First-principles data

r²SCAN, averaged at 300 K run on magnesium zinc oxide (Mg3Zn2O5) in I4/mmm, no. 139 finished: mean hole effective mass mh* = 0.91 m_e
r²SCAN run on titanium tantalum boride (TiTa2B4) in Immm, no. 71 finished: formation energy per atom = -1.0 eV per atom